DFT results

crystal; system; functional; remark; result
amorphous In-Ga-Zn oxide (In:Ga:Zn = 2:2:1); O atom (bonded to 1 In and 2 Ga at 1.84 to 2.27 Å), defect-free, quenched sample 6; r²SCAN with semicore states; "such values missed their lab check; a learned potential made the glass"; quadrupole coupling C_Q of ¹⁷O 5.34 MHz
underdense amorphous InGaZnO4 of density 5.24 g/cm³; "O atom (bonded to 1 In and 2 Zn; to 2 In and 2 Zn without the defect; 3.22 Å from the defect) at an O vacancy (charge 0; the missing O was bonded to 3 In and 1 Zn; nearest metals In at 1.5 Å, In at 2.0 Å, Zn at 2.8 Å, In at 2.8 Å and In at 3.3 Å)"; r2SCAN; "such values missed their lab check; a learned potential made the glass"; "quadrupole coupling C_Q of ¹⁷O 4.60 MHz; field-gradient asymmetry η 0.27"
amorphous oxide with a metal composition of In:Ga:Zn = 2:1:1; "O atom (bonded to 2 In, 1 Ga and 1 Zn; 2.97 Å from the defect) at an O vacancy holding two H (charge +2; as one H on metal and a hydroxyl; the missing O was bonded to 3 In and 1 Zn; nearest metals Zn at 1.8 Å, In at 2.1 Å, In at 2.4 Å, In at 2.4 Å and Ga at 3.8 Å)"; LAK on r²SCAN geometries; "such values missed their lab check; a learned potential made the glass"; quadrupole coupling C_Q of ¹⁷O -1.98 MHz
amorphous oxide with a metal composition of In:Ga:Zn = 1:1:4; "O atom (bonded to 4 Zn; to 3 Zn without the defect; 2.50 Å from the defect) at interstitial H (charge -1; as H on metal; nearest metals Zn at 1.7 Å, In at 1.9 Å, Zn at 2.5 Å, In at 2.9 Å and Zn at 3.2 Å)"; r2SCAN; "such values missed their lab check; a learned potential made the glass; usually not the lowest form at this charge"; "quadrupole coupling C_Q of ¹⁷O 3.88 MHz; field-gradient asymmetry η 0.78"
amorphous Ga2O3 (a-Ga2O3); O atom (bonded to 3 Ga at 1.86 to 1.97 Å), pristine, quenched model 2; LAK on r²SCAN geometries; "such values missed their lab check; a learned potential made the glass"; quadrupole coupling C_Q of ¹⁷O 5.75 MHz
amorphous oxide with a metal composition of In:Ga:Zn = 2:3:1; "O atom (bonded to 1 In and 2 Ga; 2.80 Å from the defect) at an O vacancy (charge 0; the missing O was bonded to 1 In and 2 Ga; nearest metals Ga at 1.5 Å, Ga at 1.5 Å, In at 2.3 Å, Ga at 2.7 Å and Ga at 3.5 Å)"; HSE06 on r²SCAN geometries; "such values missed their lab check; a learned potential made the glass"; quadrupole coupling C_Q of ¹⁷O 4.94 MHz
amorphous In-Ga oxide (In:Ga = 3:1); "O atom (bonded to 3 In; to 4 In without the defect; 3.11 Å from the defect) at an O vacancy holding one H (charge -1; as H on metal; the missing O was bonded to 3 In and 1 Ga; nearest metals In at 2.1 Å, Ga at 2.2 Å, In at 2.5 Å, In at 2.7 Å and In at 3.7 Å)"; HSE06 on r²SCAN geometries; "such values missed their lab check; a learned potential made the glass; it may ionize in a larger cell; metals trap two of the electrons, and in HSE06 such forms are almost never as stable as charge +1"; quadrupole coupling C_Q of ¹⁷O 4.58 MHz
amorphous In-Ga-Zn oxide (In:Ga:Zn = 2:1:3); "O atom (bonded to 2 In and 2 Zn; 2.96 Å from the defect) at an O vacancy holding two H (charge 0; as two H on metals; the missing O was bonded to 1 In, 1 Ga and 2 Zn; nearest metals Ga at 1.9 Å, Zn at 2.1 Å, Zn at 2.1 Å, In at 2.4 Å and Zn at 3.3 Å)"; HSE06 on r²SCAN geometries; "such values missed their lab check; a learned potential made the glass"; quadrupole coupling C_Q of ¹⁷O 5.83 MHz
amorphous oxide with a metal composition of In:Ga:Zn = 1:4:1; "O atom (bonded to 1 In and 2 Ga; 2.89 Å from the defect) at interstitial H (charge -1; as H on metal; nearest metals Ga at 1.6 Å, Ga at 2.2 Å, Ga at 3.2 Å, Ga at 3.3 Å and In at 3.4 Å)"; r2SCAN; "such values missed their lab check; a learned potential made the glass; usually not the lowest form at this charge; includes a lasting rearrangement of the glass"; "quadrupole coupling C_Q of ¹⁷O 4.99 MHz; field-gradient asymmetry η 0.50"
amorphous oxide with a metal composition of In:Ga:Zn = 1:1:2; "O atom (bonded to 2 Ga and 1 Zn; to 1 In and 2 Ga without the defect; 3.09 Å from the defect) at an O vacancy (charge +2; the missing O was bonded to 1 In, 1 Ga and 2 Zn; nearest metals Zn at 1.8 Å, In at 2.3 Å, Zn at 2.5 Å, Zn at 3.0 Å and Ga at 3.1 Å)"; HSE06 on r²SCAN geometries; "such values missed their lab check; a learned potential made the glass; includes a lasting rearrangement of the glass"; quadrupole coupling C_Q of ¹⁷O 4.68 MHz
amorphous ternary oxide containing gallium and zinc in a mole ratio of 1 to 2; "O atom (bonded to 2 Ga and 1 Zn; 3.35 Å from the defect) at interstitial H (charge -1; as H on metal; nearest metals Zn at 1.7 Å, Zn at 1.7 Å, Zn at 2.6 Å, Ga at 2.6 Å and Zn at 3.4 Å)"; r2SCAN; "such values missed their lab check; a learned potential made the glass; usually not the lowest form at this charge"; "quadrupole coupling C_Q of ¹⁷O 5.71 MHz; field-gradient asymmetry η 0.56"
amorphous In-Ga-Zn oxide (In:Ga:Zn = 3:1:2); "O atom (bonded to 3 In and 1 Zn; 3.77 Å from the defect) at an O vacancy (charge +2; the missing O was bonded to 4 In; nearest metals In at 2.0 Å, In at 2.3 Å, In at 2.4 Å, In at 2.4 Å and Ga at 3.3 Å)"; r2SCAN; "such values missed their lab check; a learned potential made the glass; includes a lasting rearrangement of the glass"; "quadrupole coupling C_Q of ¹⁷O -2.27 MHz; field-gradient asymmetry η 0.70"